Simulation summary

gallium nitride (GaN), N_i center, charge 0, spin 1/2, about Cs symmetry, nucleus: N with 4 Ga at 1.92 to 1.97 Å, 3.77 Å from the atom with the most spin, mean of 2 alike / r2SCAN on HSE06 geometries / CQ(¹⁴N) -0.69 MHz / local spin population from Voronoi analysis 0.026 electrons
beta-Si3N4 in P63/m, C on N's site next to C on Si's site, charge 0, spin 1/2, on the N site with 3 Si at a mean 1.73 Å, about Cs symmetry, nucleus: N with 1 C at 1.53 Å and 2 Si at 1.77 Å, 2.51 Å from the atom with the most spin, mean of 2 alike / PBEsol on HSE06 geometries (remark: the sign means little, as η is near 1) / CQ(¹⁴N) -3.73 MHz
aluminum nitride (AlN), C_N–V_Al complex, charge -1, spin 1/2, about Cs symmetry, nucleus: N with 4 Al at 1.88 to 1.90 Å, 2.91 Å from the atom with the most spin, mean of 2 alike / r2SCAN on HSE06 geometries (remark: this charge is never the stable one) / CQ(¹⁴N) -0.05 MHz / local spin population from Voronoi analysis 0.038 electrons
sinoite (Si2N2O), V_N–V_Si complex, charge +1, spin 1, about C1 symmetry, nucleus: N with 2 Si at 1.72 Å, with the most spin / r2SCAN on HSE06 geometries / CQ(¹⁴N) 5.24 MHz / local spin population from Voronoi analysis 0.837 electrons